First-principles data

DFT-r2SCAN predicts that aluminum arsenide (No. 216) (uniaxial tension along [111] superimposed on a constant hydrostatic pressure of 8 GPa, other stress components relaxed, stress and strain relative to the hydrostatic state) has a bond distance r_Al–As (bond with the largest elongation, ε_tensile = 12.5%) of 2.570 angstrom, a bond distance r_Al–As (bond with the largest elongation, ε_tensile = 15%) of 2.626 angstrom, a bond distance r_Al–As (bond with the largest elongation, ε_tensile = 17.5%) of 2.692 angstrom, a bond distance r_Al–As (bond with the largest elongation, ε_tensile = 20%) of 2.758 angstrom, a bond distance r_Al–As (bond with the largest elongation, ε_tensile = 22.5%) of 2.851 angstrom and a bond distance r_Al–As (bond with the largest elongation, ε_tensile = 25%) of 2.949 angstrom.